Calculated properties

- W at the Rh(111)/TaN(0001) coincidence interface with Ta-terminated WC-type TaN, solute coverage 1 atom per 1.00 nm², 16:13 coincidence cell, 13.9° rotation, TaN strained 1.5% and 1.5%: GGA-PBEsol (remark: the same calculation in r2SCAN missed its lab check; an idealized interface, with no sites tried inside the TaN; the conductor would break within itself first) free-surface minus interface segregation energy per solute atom (Rice-Wang, negative = embrittling), with the solute on the TaN fracture surface 2.83 eV
- am-In2O3, In atom (bonded to 5 O at 2.07 to 2.22 Å), quenched sample no. 5, free of defects: r2SCAN with semicore states (remark: such values missed their lab check, which had only other elements; a learned potential made the glass) quadrupole coupling constant C_Q of ¹¹⁵In 140 MHz
- ferroelectric o-phase (Pca21) Hf0.5Zr0.5O2 (001) layer between two grounded Ti-terminated TiN (111) contacts, 8 cation planes thick, ordered alloy, rock-salt TiN strained to fit the film, abrupt single-domain model, polarization counted from cubic fluorite, with 1/2 O removed and 1/2 F added for each outermost cation at its top interface, polarized toward the top interface: HSE06 band edges on the r2SCAN+rVV10 line-up (remark: this method missed its lab check) E_C − E_F at the interface that the polarisation points away from 1.34 eV, n-type Schottky barrier with polarisation pointing towards the interface 1.20 eV, hole Schottky barrier height with polarization pointing away from the interface 4.43 eV, hole SBH at the interface on the head side of the polarization vector 4.58 eV
- short-circuited W(110)/HfO2(001)/W(110) capacitor with a polar Pca2_1 film, 8 cation planes thick, bcc W strained to fit the film, abrupt single-domain model, polarization counted from cubic fluorite, with 1/2 O added for each outermost cation at its top interface, polarized away from the top interface: RPBE on r2SCAN+rVV10 geometries (remark: not checked against measurements; includes any change in the interface's reconstruction) relative formation energy ΔE_f (stoichiometric interface as zero, O2 reservoir at 0 K, uncorrected) -3.46 eV per O added
- a-InGaZnO (In:Ga:Zn = 3:1:1), In atom (bonded to 5 O; 3.13 Å from the defect) at interstitial H (charge +1; as a hydroxyl; nearest metals Zn at 2.3 Å, Zn at 2.5 Å, In at 2.6 Å, In at 2.8 Å and In at 2.8 Å): LAK on r2SCAN geometries (remark: such values missed their lab check, which had only other elements; a learned potential made the glass; includes a lasting rearrangement of the glass) quadrupole coupling constant C_Q of ¹¹⁵In 279 MHz
- bare GaN(10-10), ordered monolayer of the phosphonic acid C12H27O3P (R-PO(OH)2 → RPO3H* + H*, R = dodecyl, H* on a surface anion): r2SCAN+rVV10 on rev-vdW-DF2 geometries (remark: not checked against measurements; a small difference, which magnifies errors; at one density or more, protons moved, so the layer isn't quite the equation's product) energy change per molecule added on taking the packing density from 2.43 to 3.04 per nm² (negative if energy is released) -6.8 eV, energy change per molecule added on taking the packing density from 3.04 to 4.06 per nm² (negative if energy is released) -2.8 eV
- substitutionally V-doped HfS2 (P-3m1, 2.08% of Hf sites, 3.1×10²⁰ cm⁻³), bulk layered host at its undoped r2SCAN+rVV10 lattice constants, regularly spaced neutral dopants, without spin-orbit effects: LAK on r2SCAN+rVV10 geometries (remark: not checked against measurements) rms electron–impurity matrix element times supercell volume at momentum transfer 1.00 Å⁻¹, 0.00 eV from the band edge 26 eV Å³
- baddeleyite (ZrO2), C_{O}–Nb_{Zr} center, charge 0, spin 1/2, on the O site with 4 Zr at a mean 2.21 Å, about C1 symmetry, nucleus: O with 3 Zr at 2.05 to 2.17 Å, 2.95 Å from the atom with the most spin: DD-PBE0 on HSE06 geometries (remark: this charge is never the stable one) ¹⁷O isotropic hyperfine coupling constant -6.46 MHz, A_dip(¹⁷O) (A∥ = A_iso + 2A_dip) -3.43 MHz, quadrupolar coupling constant χ of oxygen-17 -0.59 MHz, atomic spin population (Voronoi partitioning) 0.024 electrons
- a free-standing (001) film of 6 cation layers cut from monoclinic (P21/c) ZrO2, 2×1 cell, bare, doped with 1 Ta for Zr and 1 N for O per 54 Å² cell, dopants in the second cation layer: PBEsol on r2SCAN+rVV10 geometries (remark: the same calculation in r2SCAN+rVV10 missed its lab check) dopant segregation energy referenced to the mid-film site, negative when segregation is favored -0.088 eV per Ta
- gaseous SiMe(OMe)2, name: dimethoxo(methyl)silicon: binary-encounter-Bethe (BEB) theory on G0W0 levels//ωB97X-D3(BJ) (remark: not checked against measurements) E(σ_max) for electron-impact ionization 76 eV
- AlN, Li_{Al}–Ti_{Al} center, charge 0, spin 1/2, about Cs symmetry, nucleus: Li with 4 N at 1.94 to 2.34 Å, part of the defect, 2.34 Å from the atom with the most spin: HSE06 hybrid DFT ⁷Li isotropic hyperfine coupling constant -7.33 MHz, axial component b of the ⁷Li hyperfine tensor (A∥ = A_iso + 2b) 2.80 MHz, ⁷Li quadrupolar coupling constant C_Q -0.37 MHz, nuclear quadrupole coupling asymmetry η 0.48, atomic spin population (Voronoi partitioning) 0.024 electrons, local s-channel spin population (PAW-sphere projection) -0.001 electrons
- the aqueous cleavage of the Si-Br bond of Si(SiH3)3-Br (a cluster model of silicon after a halogen's etch) by HF, 6 further explicit waters, etchant at 1 mol/L, associative path: PBE0-D3(BJ)/SMD//B3LYP-D4 (remark: this method missed its lab check) Gibbs free energy change for forming the intermediate adduct from the separated reactants at 25 °C 3.2 kJ mol⁻¹, ΔG of the product complex vs. separated reactants (25 °C) -15.1 kJ mol⁻¹
- monoclinic HfO2 in P21/c, Si on Hf's site next to W on Hf's site, net spin 2 μB at charge 0 and 1 μB at charge -1, in a metastable form at charge -1: r2SCAN meta-GGA (remark: such values missed their lab check) relaxation energy in charge state 0, from the equilibrium geometry of charge state -1 1.01 eV, Huang–Rhys factor S for relaxation in charge state 0 from the geometry of charge state -1 39, effective phonon energy ħΩ in charge state 0, along the 0/-1 configuration coordinate 21 meV, effective phonon energy ħΩ in charge state -1, along the 0/-1 configuration coordinate 18 meV
- GaAs in F-43m, Li_i at the Ga core of the full 60° dislocation, Burgers vector 1/2⟨110⟩, line along ⟨110⟩, glide plane (111), core structure: glide set, with a 5/7 ring and a single period, one defect per 16.0 Å of line: r2SCAN meta-GGA (remark: this method missed its lab check in Si; includes the potential of a charged line, which depends on the cell) defect–dislocation interaction energy at defect charge q = +1, with attraction counted as positive 0.05 eV
- gaseous SiCl3(Me-amd), name: trichloro(N,N'-dimethylacetamidinato)silane: binary-encounter-Bethe (BEB) theory on Hartree-Fock orbitals with an ωB97M-V threshold (remark: this method missed its lab check) peak electron-impact total ionization cross section (TICS) 25.0 Å²
- substrate-free ZrO2 film 6 cation layers thick, cut parallel to the (111) plane of the monoclinic P21/c crystal, clean surfaces, 2 La substituting for Zr and 1 O vacancy per 49 Å² cell, dopants in the subsurface (second) cation layer: r2SCAN+rVV10 (remark: not checked against measurements; the k-mesh can miss a band edge) ionization energy of the surface near the dopants 6.46 eV, ionization potential on the side away from the dopants 7.11 eV, electron affinity E_ea of the film face nearer the dopant atoms 2.45 eV, electron affinity χ on the far side of the film 3.10 eV, computed bandgap (counting any surface states) 4.01 eV